α-aluminium oxide, C$_{Al}$–Ga$_{Al}$ complex, charge +3, spin 1, about C1 symmetry, nucleus: Al with 6 O at 1.82 to 1.99 Å, 1.88 Å from the atom with the most spin; HSE06 hybrid DFT; aluminum-27 nuclear quadrupole coupling eQV_zz/h: -2.55 MHz; electric field gradient asymmetry parameter: 0.51; N↑ − N↓ in the atom's Voronoi cell: -0.009 electrons; s-orbital spin population in the atom's PAW sphere: -0.003 electrons; N$_p$↑ − N$_p$↓ in the atom's PAW sphere: -0.005 electrons; N$_d$↑ − N$_d$↓ in the atom's PAW sphere: -0.002 electrons
Ru in P63/mmc, W-O pair (W on Ru's site and interstitial O), 96-site supercell; r2SCAN meta-GGA (remark: not checked against measurements; the interaction reaches far, so further shells and periodic images may matter; only an order of magnitude, with no vibrational entropy); equilibrium log₁₀[c$_{pair}$/(c$_1$ c$_2$)] in dilute solution at 100 °C (c$_1$ and c$_2$ for unpaired atoms, all concentrations per host atom): 5.6; equilibrium log₁₀[c$_{pair}$/(c$_1$ c$_2$)] in dilute solution at 400 °C (c$_1$ and c$_2$ for unpaired atoms, all concentrations per host atom): 3.3
a-GaZnO (Ga:Zn = 1:5), Ga atom (bonded to 4 O; 3.18 Å from the defect) at an O vacancy holding one H (charge +1; as H on metal; the missing O was bonded to 1 Ga and 3 Zn; nearest metals Ga at 1.8 Å, Zn at 2.1 Å, Zn at 2.6 Å, Zn at 2.8 Å and Ga at 3.2 Å); LAK on r²SCAN geometries (remark: such values missed their lab check; a learned potential made the glass); quadrupole interaction constant C_Q of the ⁷¹Ga nucleus: 19.0 MHz
H-saturated Si(001)-(2×1) with in-plane strain ε$_{xx}$ = ε$_{yy}$ = −3.0%, neutral Al atom on Si's site, 2.22 nm² cell; rev-vdW-DF2//r²SCAN+rVV10 (remark: r2SCAN+rVV10 missed its lab check); segregation energy from the ninth atomic layer to the sixth atomic layer, negative if favorable: 0 eV; segregation energy from the ninth atomic layer to the top atomic layer, with that site's H gone to the gas as ½ H2 (negative if favourable): -0.07 eV
aqueous [Cr(H3SiO4)2(H2O)4]⁺, octahedral, quartet, ligand bound by 2 O, protonated at O ×6; ligand, in any protonation state: silicate; ωB97M-V/SMD//B3LYP-D4 with no outer waters; Cr partial atomic charge (IAO): 1.55 e; average charge of one H$_3$SiO$_4$ ligand from intrinsic atomic orbital analysis: -0.57 e; mean IAO charge of the aqua ligands: 0.15 e; most positive IAO partial charge among the hydrogen atoms: 0.442 e; unpaired spin population on the Cr atom: 2.88
Al_i in amorphous Ru$_{50}$Ti$_{50}$, relaxed from the largest voids, mean over sites; RPBE on r²SCAN geometries (remark: not checked against measurements; a learned potential made the glass); solution energy with respect to elemental bulk Al: -0.59 eV; dissolution energy at the saddle point of the lowest-barrier hop, relative to bulk Al: 0.66 eV
solid Hf(C11H19O4)2(NMe2)2 (C11H19O4 has SMILES CC(C)(C)OC(=O)C=C([O-])OC(C)(C)C), molecular crystal, space group P-1, 4 formula units per primitive cell, hypothetical packing copied from the Ti analogue; rev-vdW-DF2; density: 1.404 g/cm³
gas-phase reaction Rh(Me-amd)(CO)$_2$ + SiH$_2$Cl$_2$ → RhH(Me-amd)(SiHCl$_2$)(CO)$_2$, Me-amd: N,N'-dimethylacetamidinate; ωB97M-V//ωB97X-D3(BJ) (remark: this method missed its lab check on activation energies); H(TS) − H(separated reactants) at 298 K on the singlet (S = 0) surface: 30.1 kJ mol⁻¹
a-InZnO (In:Zn = 5:1), O atom (neighbours In at 2.08 Å (which has 5 O), In at 2.09 Å (5 O), Zn at 2.18 Å (5 O), In at 2.38 Å (5 O); 1.88 Å from the defect) at an O vacancy (charge +2; the missing O was bonded to 2 In and 1 Zn; nearest metals Zn at 2.3 Å, In at 2.3 Å, In at 2.5 Å, Zn at 3.0 Å and Zn at 3.1 Å); r²SCAN ΔSCF (remark: not checked against measurements; a learned potential made the glass; without the cell's charged background, about 0.2 eV higher per unit of positive charge); core-electron binding energy shift ΔCEBE of O 1s from the O mean in the defect-free film: 0.61 eV
the aqueous cleavage of the Si-N bond of Si(OH)3-NHSiH3 (a cluster model of silicon nitride) by F⁻, 4 further explicit waters, etchant at 1 mol/L, an alternative to the lowest path found, associative path; r²SCAN-D4/SMD//B3LYP-D4 (remark: this method missed its lab check; ωB97M-V's Si-N barriers are far below those from measured etch rates); Gibbs energy of activation at 25 °C taken as the largest increase from the reactants or any preceding minimum: 47.8 kJ mol⁻¹
4H-carborundum in P6$_3$mc, no. 186, B$_{Si}$–Sc$_{Si}$ complex, 4H polytype, charge 0, C1 symmetry, local vibrational mode: the 2nd highest of 3, mostly of atoms other than the defect's B, in a phonon gap; r2SCAN meta-GGA (remark: its lab check passed, but had no case like this); mode frequency (harmonic): 680 1/cm; harmonic LVM frequency for ¹⁰B instead of ¹¹B at the defect B site: 680 1/cm
an extra La atom in hydrogenated amorphous silicon carbonitride (SiCN:H) with 21% H, mean over cells' lowest sites; r2SCAN meta-GGA (remark: not checked against measurements; the glass is a bond-switching model; the guest binds to a flaw of the glass in some cells; inside a band); transition level ε(+3/+1) measured from the VBM: -0.08 eV
initially clean Ta(110) after adsorption of 4.3 O atoms per nm², 0.92 nm² cell; r²SCAN+rVV10; n$_{bb}$,broken per simulation cell: 0
N dangling bond (backed by three Ga) near the interface of Al$_2$O$_3$ on GaN(0001), 1.0 Å into the GaN from interface 2, the N face, (000-1), of GaN against Al2O3, total charge 0, reaction: N• + H2 → N-H + H; r2SCAN meta-GGA (remark: one path at one site in one model; the top is that of the reactants' approach, before the bond breaks; not checked against measurements); apparent reaction barrier measured from the isolated neutral dangling bond and gaseous H$_2$: 0.48 eV
α-quartz silicon(IV) oxide in P3$_2$21, no. 154, Al$_{Si}$–As$_{Si}$ complex, in its lowest form at each charge; r2SCAN meta-GGA (remark: the pair may not be bound; not checked against measurements); minimum eigenvalue of the elastic dipole tensor P(q = -2), electron chemical potential at the VBM (positive for a defect that expands the host): -1.0 eV; middle principal elastic dipole moment at charge -2, Fermi level at VBM (sign convention: positive expands the crystal): 4.2 eV; maximum eigenvalue of the elastic dipole tensor P$_{ij}$ for q = -2 and E$_F$ = E$_{VBM}$ (positive = expansive): 15.8 eV
SiCl$_4$* → SiCl$_3$* + Cl* step on IrSi(011) with Si termination, axes b < a < c, and 19.1 Ir per nm² preadsorbed, 1.57 nm² cell; optB88-vdW//rev-vdW-DF2 (remark: the same calculation in rev-vdW-DF2 missed its lab check on clean surfaces' barriers; the surface itself rearranges); intrinsic activation energy of the surface step, from the adsorbed reactant: 0.29 eV
amorphous InGaZnO_x (In/Ga/Zn molar ratio 1/3/6), Ga atom (bonded to 4 O at 1.83 to 1.93 Å), defect-free, quenched sample 6; r²SCAN with semicore states (remark: such values missed their lab check; a learned potential made the glass); quadrupole interaction constant C_Q of the ⁷¹Ga nucleus: 15.2 MHz
amorphous InGaZnO_x (In/Ga/Zn molar ratio 1/1/4), O atom (bonded to 1 Ga and 2 Zn; 3.65 Å from the defect) at an O vacancy holding two H (charge +2; as one H on metal and a hydroxyl; the missing O was bonded to 1 In, 1 Ga and 2 Zn; nearest metals Ga at 1.9 Å, Zn at 2.0 Å, In at 2.6 Å, Ga at 3.3 Å and Zn at 3.5 Å); HSE06 on r²SCAN geometries (remark: such values missed their lab check; a learned potential made the glass; the structure isn't a minimum in HSE06); oxygen-17 quadrupolar coupling C_Q: 4.77 MHz
otherwise H-covered Ge(001)-2×1, reaction SiH3CH3(g) → SiH2CH3* + H* (dissociative adsorption; SiH2CH3 goes to the Ge atom and H to the Sn atom) at the two atoms of one dimer (bare Ge and bare Sn), 2.56 nm² cell; transition-state theory on r²SCAN+rVV10 (remark: this method missed its lab check on barriers); log10 of the reaction rate per free site in s⁻¹ from the gas at 1 Torr and 300 °C: -2.3; log10 of the reaction rate per free site in s⁻¹ from the gas at 1 Torr and 400 °C: -1.7; log10 of the reaction rate per free site in s⁻¹ from the gas at 1 Torr and 500 °C: -1.1; log10 k (s⁻¹) for barrier crossing from the adsorbed state, 300 °C: 4.3; log10 k (s⁻¹) for barrier crossing from the adsorbed state, 400 °C: 5.5; log10 k (s⁻¹) for barrier crossing from the adsorbed state, 500 °C: 6.4
interstitial H in amorphous In-Al-Zn-O with an In:Al:Zn atomic ratio of 3:1:2, 154-atom sample no. 4; DD-PBE0 + transition-state theory with r²SCAN prefactors (remark: a learned potential made the glass; the activation energy is too high, to judge by measurements on In-Ga-Zn oxides); E$_a$ of defect diffusion in charge state +1, 100–400 °C: 1.40 eV; common logarithm of the pre-exponential diffusion constant D₀ in cm² s⁻¹, charge state +1, 100 to 400 °C: -1.8
IrCp(CO)2 adsorbed on Ir(111) precovered with 5.6 NH per nm², 1.61 nm² cell; RPBE//rev-vdW-DF2 (remark: the same calculation in rev-vdW-DF2 missed its lab check on clean surfaces; the layer rearranges into a lower form than its reference; the layer has a lower arrangement that the search missed; the search may have missed a lower arrangement of the layer); ΔE$_{ads}$ (negative for stable adsorption): -0.34 eV
Al$_7$BN$_8$ in Cm, no. 8, Ru$_{i}$ defect, an ordered alloy; DD-RSH-CAM (remark: a lower state may be missing; this method missed its lab check); highest stable charge state: 4 e
Rh in place of one Al atom 1.1 Å below the Al-terminated Al3Ti(110) surface; BEEF-vdW on rescaled rev-vdW-DF2 geometries (remark: the same calculation in rev-vdW-DF2 missed its lab check on pure metals); E$_f$(Rh_Al) with respect to solid Rh and Al: -0.39 eV; energy of the impurity at this site relative to the same kind of site 4.0 Å deep (negative means more stable here): -0.85 eV
complex of one nitrogen vacancy and 2 hydrogen atoms near the interface of Si$_3$N$_4$ on Si(001), 3.7 Å into the amorphous Si3N4 from interface 1; HISS (remark: one site in one model; a metastable level in HSE06; the defect moves or rebonds away from this site; the same calculation in HSE06 missed its lab check); defect level (0/-1) above E$_V$ of silicon: 0.07 eV